Calculated properties

## ilmenite silver metaantimonate
AFQMC on cohesion (against r2SCAN) results
correction by AFQMC to the cohesive energy: -0.04 eV per atom

## caesium aluminate (CsAlO2) (Fd-3m, No. 227)
AFQMC on cohesion (against r2SCAN) results
correction by AFQMC to the cohesive energy: 0.04 eV per atom

## beta-GaAlO3
AFQMC on cohesion (against r2SCAN) results
correction by AFQMC to the cohesive energy: 0.01 eV per atom

## β-SbO2 (C2/c)
AFQMC on cohesion (against r2SCAN) results
correction by AFQMC to the cohesive energy: 0.01 eV per atom

## AgAl(SO4)2 (C2/m)
AFQMC on cohesion (against r2SCAN) results
correction by AFQMC to the cohesive energy: -0.06 eV per atom

## RbF (Pm-3m)
AFQMC on cohesion (against r2SCAN) results
correction by AFQMC to the cohesive energy: 0.06 eV per atom